Simulation summary

HSE06 gives the (001) surface of ZrF4 (P21/c) (3.8 Å film) a calculated band gap of 7.1 eV.

AM05 gives the Ga1 Ge1 Mg2(010) surface (P2_1/m) (film thickness 6.0 Å) a calculated band gap of 0.0 eV.

HSE06 predicts that Ru2 W1 Zn1 (Fm-3m) has a calculated band gap of 0.0 eV.

r²SCAN predicts that Al5 In3 Pt6 Si1 (R3) has a calculated band gap of 0.0 eV.

HSE06 predicts that the Cu6 Mg1 Zn6(10-11) surface (P6/mmm) (film thickness 3.8 Å) has a calculated band gap of 0.0 eV.

HSE06 gives the C1 P1 Ru2 Y1(100) surface (Cmcm) (film thickness 3.7 Å) a calculated band gap of 0.0 eV.

HSE06 predicts that the Cd1 Hg1 O1 Se1(100) surface (Pca2_1) (film thickness 6.7 Å) has a calculated band gap of 1.4 eV.

LDA predicts that Pd1 Sr2 (Pnma) has a calculated band gap of 0.0 eV.

HISS predicts that the La2 O5 Pd2(110) surface (P4_2/m) (film thickness 9.4 Å) has a calculated band gap of 2.8 eV.

GAM gives the Cu4 Si2 Y3(001) surface (C2/m) (film thickness 23.0 Å) a calculated band gap of 0.0 eV.

HSE06 predicts that the Cd3 S3 Te1 Zn1(11-20) surface (P3m1) (film thickness 10.3 Å) has a calculated band gap of 2.1 eV.

HSE06 gives the In2 Ir1(110) surface (Fm-3m) (film thickness 8.9 Å) a calculated band gap of 0.0 eV.

HSE06 gives a (110) film of RhCo (about 9 Å thick ({100} on the underlying cubic axes), with Nb for the outermost Co) a calculated band gap of 0.0 eV.

HSE06 gives the Pd1 Ta5(110) surface (P4/mmm) (film thickness 7.0 Å) a calculated band gap of 0.0 eV.

HSE06 gives the (110) surface of Cs2KRhF6 (Fm-3m) (9.6 Å film) a calculated band gap of 4.2 eV.

WC gives the L12 AuCu3(311) surface (film thickness 6.7 Å) a calculated band gap of 0.0 eV. In the lab, bulk AuCu3 (Pm-3m) shows a band gap of 0 eV (a metal, no gap).